Computed values

| compound | symmetry | case | method | remark | result |
|---|---|---|---|---|---|
| 4H-SiC | P63mc | vacancy on the C sublattice, 4H, C(k) site, q = +2, defect concentration 1×10²⁰ cm⁻³, free-carrier scattering neglected, directionally averaged | r2SCAN + T-matrix and Boltzmann transport | this method missed its lab check on dopants that give free carriers; the defect's scattering is probably a little low; a lower structure may have been missed; this charge state may not be the stable one | relative reduction in κph (300 K) 56 %; increase in inverse thermal conductivity at 300 K 3.0 m K/kW |
| a-InGaZnO4 cooled at a rate of 3 × 10¹² K/s | - | Ga atom (bonded to 4 O; 3.22 Å from the defect) at interstitial H (charge +1; as a hydroxyl; nearest metals Zn at 2.5 Å, In at 2.6 Å, Ga at 2.9 Å, Zn at 2.9 Å and Zn at 3.1 Å) | HSE06 on r2SCAN geometries | such values missed their lab check; a learned potential made the glass; includes a lasting rearrangement of the glass | quadrupole interaction constant C_Q of the ⁷¹Ga nucleus -13.9 MHz |
| isolated Zn⁰–Hg⁰ atom pair | - | lowest electronic state found, classical scattering, repulsive part of the potential, vs. center-of-mass energy | scalar-relativistic r2SCAN | not checked against measurements | transport cross section at 100 eV 4.78 Å²; transport cross section at 300 eV 3.06 Å²; transport cross section at 1000 eV 1.71 Å²; transport cross section at 3000 eV 0.956 Å² |
| the reaction Al(Me-amd)* → Al* + Me-amd* on Al/Ir-terminated IrAl(110) | - | Me-amd: N,N'-dimethylacetamidinate | r2SCAN+rVV10//rev-vdW-DF2 | the same calculation in rev-vdW-DF2 missed its lab check; the saddle has no imaginary mode on a rigid slab; DFT didn't follow the whole path | activation energy from the adsorbed reactant 1.39 eV |
| Si3N4(0001) (β phase, OH: 6.0 nm⁻², NH: 6.0 nm⁻²) | - | surface N atom (bonded to H and 2 Si; accepting an H bond from O, donating an H bond to O; 1.4 Å below the surface's top heavy atom; one of 9 alike) | r2SCAN+rVV10 | the surface is metastable, as it has a lower form | N–H bond length 1.02 Å; N–Si bond length 1.72 Å; donated H-bond length (H···O) 2.20 Å; H···acceptor distance of the hydrogen bond accepted from O 2.01 Å |
| amorphous HfO2 (6.7 OH/nm²) after dissociative adsorption of MoF6 to MoF5* and F* (one surface O transferred to Mo in the relaxed product) | - | H2 adsorbed, 1.19 nm² surface unit cell | HSE06-D3(BJ)//r2SCAN+rVV10 | not checked against measurements; one patch of a glass that a learned potential made; the precursor's own reaction is doubtful | adsorption energy of the intact molecule, negative when bound -0.07 eV |
| Si | Fd-3m | in uniaxial strain normal to (110), lateral lattice held | r2SCAN meta-GGA | - | E_strain at tensile strain ε = 18% 292.9 meV atom⁻¹; E_strain at tensile strain ε = 21% 376.0 meV atom⁻¹; E_strain at tensile strain ε = 24% 462.4 meV atom⁻¹; E_strain at tensile strain ε = 27% 550.1 meV atom⁻¹; E_strain at tensile strain ε = 30% 637.2 meV atom⁻¹; E_strain at tensile strain ε = 33% 722.4 meV atom⁻¹ |
| low quartz (SiO2) | - | complex of interstitial F and an Al-on-Si substitution (F(i)–Al(Si)), charge +1, spin 1/2, about C1 symmetry, nucleus: F with 1 O at 1.41 Å, part of the defect, 2.98 Å from the atom with the most spin | HSE06 hybrid DFT | a lower, rearranged state exists; HSE06, which gave the structure, may spread the hole too far | integrated spin magnetization in the atom's Voronoi volume -0.001 electrons |
| sinoite (Si2N2O) | - | N-on-O antisite (N(O)), charge 0, spin 1/2, about Cs symmetry, nucleus: Si with 4 N at 1.70 to 1.72 Å, 1.7 Å from the atom with the most spin, mean of 2 alike | DD-PBE0 on HSE06 geometries | - | integrated spin magnetization in the atom's Voronoi volume 0.002 electrons |
| the gas-phase silylation Pt(MeCp)(CH3)3 + SiH4 → Pt(SiH3)(CH3)3 + MeCpH | - | MeCpH: 1-methylcyclopentadiene | ωB97M-V//ωB97X-D3(BJ) | - | κ_Eckart (highest TS, 100 °C) 2.3; κ_Eckart (highest TS, 200 °C) 1.7; κ_Eckart (highest TS, 300 °C) 1.4; κ_Eckart (highest TS, 400 °C) 1.3 |
| TaN | P-6m2 | WC-type structure, under a constant hydrostatic tension of 2 GPa, in tension along [2-1-10], other stresses relaxed, stress and strain counted from the hydrostatic state | r2SCAN meta-GGA | - | separation of the tantalum–nitrogen neighbours most extended by the load at 12.5% applied tensile strain 2.330 Å; separation of the tantalum–nitrogen neighbours most extended by the load at 15% applied tensile strain 2.352 Å; separation of the tantalum–nitrogen neighbours most extended by the load at 17.5% applied tensile strain 2.373 Å; separation of the tantalum–nitrogen neighbours most extended by the load at 20% applied tensile strain 2.395 Å; separation of the tantalum–nitrogen neighbours most extended by the load at 22.5% applied tensile strain 2.417 Å; separation of the tantalum–nitrogen neighbours most extended by the load at 25% applied tensile strain 2.435 Å |
| bare Pt(111) | - | bis(dimethylamino)dimethylsilane adsorbed, 1.07 nm² cell | transition-state theory on rev-vdW-DF2//r2SCAN+rVV10 | this method missed its lab check on desorption; its electronic state is in doubt | Arrhenius activation energy for molecular desorption (250 °C) 1.50 eV; log10 k_des (k_des in s⁻¹) for desorption of the intact molecule at 150 °C 2.9; log10 k_des (k_des in s⁻¹) for desorption of the intact molecule at 250 °C 6.4; log10 k_des (k_des in s⁻¹) for desorption of the intact molecule at 350 °C 8.7; log10 k_des (k_des in s⁻¹) for desorption of the intact molecule at 450 °C 10.3 |